SrMg4AgZn2 (R-3m), In substituting for Ag, 1 in 4
functional: HSE06 hybrid DFT
energy of substitution: 0.23 eV